Experiment gives CdAu (trigonal, P31m) a density of 14.02 g/cm³ (298 K, X-ray density, X-ray diffraction). Calculations on B2 CdAu [Pm-3m] with DFT (PBEsol) (remark: doubtful) yield a density of 14.00 g/cm^3.
With DFT (PBEsol), we obtain for ordered AlP$_{0.5}$As$_{0.5}$ [No. 156] a density of 3.065 g/cm^3, a mean NN distance of 2.395 Å, a lattice parameter along the a axis of 3.934 Å, a c-axis length of 6.464 Å and an Al-site bond length averaged over the 4 nearest neighbours of 2.414 Å.